DFT results

| crystal | space group | system | functional | remark | result |
|---|---|---|---|---|---|
| TaVIrCo2 | Cmmm | - | r²SCAN | - | calculated density 13.85 g/cm3; mean NN distance 2.396 Å; a-axis lattice constant 9.321 Å; b lattice parameter 9.583 Å; c lattice constant 2.911 Å; mean Ta–neighbor distance (6 nearest neighbors) 2.514 Å |
| LiCd₂GaS₄ | I-42m, No. 121 | - | GGA-PBEsol | - | cell volume per atom 22.4 Å^3/atom |
| CsRbTe | P4/nmm, No. 129 | - | SevenNet-0 (machine-learned potential) | - | C44 3.46 GPa; Poisson's ratio (Voigt–Reuss–Hill average) 0.310; longitudinal wave velocity of the polycrystalline aggregate 2.142 km s⁻¹; speed of sound (shear waves, polycrystal) 1.124 km s⁻¹; Debye characteristic temperature from elastic data 97.38 K |
| YMn2Ge2 | I4/mmm | - | r²SCAN | - | magnetic moment per atom 1.47 μ_B/atom |
| CsNaHgS₂ | C2/m, No. 12 | neutral missing sodium atom, 30-atom cell, chemical potentials of the pure elements | GGA-PBEsol | - | E_form 3.04 eV |
| Mg2Mo3O8 | P63mc | Zr substituting for Mg (4-fold site), 1 in 4 | GGA-PBEsol | doubtful: this method may have relaxed the cell to another structure than the given one | average DOS within approximately ±0.4 eV of the Fermi level 0.205 states/eV per atom |
| scheelite LuVO₄ | - | substitutional lanthanum impurity at the vanadium site, with 25% lanthanum | AM05+U | - | total spin magnetic moment of the cell 2 Bohr magnetons; largest atomic spin magnetic moment 0.500 Bohr magnetons |
| (10-10)-oriented Ti₂Co₃Ge surface | P6₃/mmc, No. 194 | 8.3 Å thin film | HSE | - | calculated band gap 0.00 eV |
| YIr₆Ge₃Si | P-6m2, No. 187 | - | HISS | - | average DOS within approximately ±0.4 eV of the Fermi level 0.208 states/eV per atom |
| rhombohedral BiAlO₃ | - | substitutional gallium impurity at the aluminum site, sublattice concentration 1/8 | GW (G₀W₀@HSE06) | - | calculated widest gap in the density of states around E_F 4.349 eV; calculated energy separation between the highest filled and lowest empty states 4.349 eV |
| HfTiCu3 | P4/nmm | (100) surface, 7.9 Å film | GGA-PBEsol | - | average DOS within approximately ±0.2 eV of the Fermi level 0.769 states/eV per atom |
| MoPt₅Cu₄ | P4/mmm, No. 123 | - | HSE | doubtful: it includes the strain energy of another functional's geometry | formation energy per atom -0.23 eV per atom |